Simulation summary

According to DFT-PBEsol, the (110) surface of MgAg2Al (Fm-3m) (4.6 Å film) has a calculated band gap of 0.0 eV.